Simulation summary

| Compound | Symmetry | Case | Functional | Remark | Calculated band gap [eV] | expt. |
|---|---|---|---|---|---|---|
| Y3PdIn5 | P-62m | - | optPBE-vdW | - | 0.00 | - |
| copper(II) tantalate | P4₂/mnm | - | PBE0 | doubtful | 3.71 | CuTa2O6 (phase not stated): band gap = 2.4 eV |
| ZrTiAs₂Se₂ | C2/m | - | LDA (VWN) | - | 0.00 | - |
| Ba₂HfOS₃ | Immm | -0.5% (001) biaxial strain | SCAN0 | - | 3.48 | - |
| CdGa₄Sb₄Se | Cm | - | hybrid DFT (HSE06) | - | 0.72 | - |
| Zr2RhCo | R-3m | - | DFT-PBEsol | - | 0.00 | - |
| C₁₁H₁₂FIN₄O₃ | P1 | pressurized to 2 GPa | r2SCAN+D3(BJ) | - | 2.98 | - |
| AuVF₆ | R3̄ | uniaxial [0001] strain of +1% | M05-2X | - | 5.10 | - |